Calculated properties

r2SCAN+D3(BJ) predicts that a sheet of trigonal Ca$_{2}$CdI$_{6}$ (P-31m, No. 162) (2 layers) has an ionization potential (IP) of 7.0 eV.
DFT-HSE06 predicts that orthorhombic As$_{2}$Ga$_{3}$P (110) (Cmc2$_{1}$, No. 36) (11.6 Å film) has an average nearest-neighbor distance ⟨d$_{NN}$⟩ of 2.383 Å, an extent of the slab's atomic coordinates along the surface normal of 11.30 Å and a minimum distance between any two atoms of 2.298 Å.
DFT-r2SCAN gives the neutral C$_{\mathrm{i}}$ defect in tetragonal CuIn$_{2}$Pt$_{9}$ (P4/mmm, No. 123) (24-atom cell) a maximum host-atom displacement of 0.130 Å.
DFT (LDA) gives tetragonal AsCsK$_{2}$O$_{4}$ (100) (I-42m, No. 121) (15.9 Å film) a theoretical VBM–CBM gap of 2.7 eV.